According to MACE-MPA-0 (machine-learned potential), NaBiTi$_{2}$O$_{6}$ in P4/mmm has an elastic constant C44 of 78.10 GPa, a Poisson's ratio (Hill average) of 0.288, a longitudinal speed of sound in a polycrystal of 6.927 km/s, a transverse speed of sound in a polycrystal of 3.777 km/s and an elastic Debye temperature of 549.4 K.

According to PBEsol, Ti$_{6}$SeS$_{5}$ in P-6m2 (biaxial ε$_{∥}$ = -0.75%, (0001) plane) has a density of states within about 0.4 eV of the Fermi level of 0.532 states/eV per atom, an energy relative to the unstrained cell of 1.442 meV/atom and a mean in-plane stress, positive in tension of -1.887 GPa.

At the LDA level, IrAgCu in Imm2 (at a pressure of 3 GPa) shows a density of states within about 0.2 eV of the Fermi level of 0.726 states/eV per atom and a mean Fermi velocity of 4.573 10⁵ m/s.

According to PBE+U, Ni$_{3}$SeO$_{6}$ in P2$_{1}$/c has a volume of 9.9 Å³ per atom.

In experiments on NiSi (Pnma), the Young's modulus is 132 GPa (average for polycrystalline thin film). According to PBE, NiSi in Pmmn has a density of states within about 0.2 eV of the Fermi level of 0.291 states/eV per atom, a mean Fermi velocity of 5.740 10⁵ m/s, a shear modulus (Hill average) of 65.41 GPa, a Young's modulus (Hill average) of 174.0 GPa, an energy relative to the P213 structure of -52.28 meV/atom and a Poisson's ratio (Hill average) of 0.330.

At the PBE0@PBE level, Na$_{2}$Hf$_{2}$O$_{5}$ in P4/mmm shows a theoretical band gap of 4.24 eV.

At the MACE-MPA-0 (machine-learned potential) level, Ga$_{2}$AlPAs$_{2}$ in P3m1 (biaxial ε$_{∥}$ = +0.5%, (0001) plane) shows an energy relative to the unstrained cell of 0.567 meV/atom and a mean in-plane stress, positive in tension of 0.800 GPa.

According to PET-OMat-S (machine-learned potential), TaTiC in P3m1 has a shear modulus (Hill average) of 83.44 GPa, a Young's modulus (Hill average) of 217.4 GPa, an elastic constant C11 of 375.2 GPa, an elastic constant C12 of 91.96 GPa, an elastic constant C13 of 89.37 GPa and an elastic constant C33 of 363.8 GPa.

According to rSCAN, TlYTe2 in I4/mcm has a volume of 36.0 Å³ per atom.

At the PBE level, PtPb$_{2}$ in P-3m1 (cell parameters taken from PtSb$_{2}$) shows a density of states within about 0.2 eV of the Fermi level of 0.455 states/eV per atom and a mean Fermi velocity of 11.57 10⁵ m/s.

At the LDA level, Si2GeSn in P3m1 (-4.5% biaxial strain in the (0001) plane, other dimensions held) shows a density of states within about 0.2 eV of the Fermi level of 0.223 states/eV per atom, an energy relative to the unstrained cell of 51.21 meV/atom and a mean in-plane stress, positive in tension of -8.824 GPa.

According to PBE, Cu$_{2}$NiSe$_{3}$ in P-6m2 (at a pressure of 4.5 GPa) has a volume of 18.9 Å³ per atom.

At the r2SCAN level, ordered Sn$_{0.5}$Ge$_{0.5}$ in R-3m (remark: doubtful: the k-mesh, or the interpolation on it, may be too coarse) shows a density of states within about 0.2 eV of the Fermi level of 0.016 states/eV per atom.

According to PBEsol, Al$_{2}$GeSiO$_{7}$ in Cm has a mean electron effective mass of 0.44 electron masses.

According to r2SCAN, BaCaTi$_{2}$O$_{6}$ in P4/mmm (biaxial ε$_{∥}$ = +4.5%, (110) plane) has a mean electron effective mass of 0.65 electron masses.

At the optB88-vdW level, Re$_{2}$V$_{2}$S$_{7}$Se in Pm shows a theoretical band gap of 0.00 eV.